Calculated properties

AuAlSe2 (#160)
functional: HSE06
calculated band gap: 0.00 eV